Simulation summary

## Zr6C4P (#63)
r2SCAN meta-GGA results
free-carrier plasma frequency: 2.49 eV
rms band velocity at the Fermi level: 4.35 ×10⁵ m/s
electrical resistivity times electron MFP: 36.2 ×10⁻¹⁶ Ω m²
minimum plasma frequency: 1.42 eV
ħω_p (max): 2.98 eV
ρλ along the most favorable axis: 26.9 ×10⁻¹⁶ Ω m²